- HfMoO5 (Pmn21), (100) surface, 3.8 Å film: PET-MAD-S 1.6 (machine-learned potential) surface energy σ 0.43 J/m^2
- L10 NiFe (P4/mmm), (110) surface, 8.7 Å film: MACE-MPA-0 (machine-learned potential) surface energy σ 2.58 J/m^2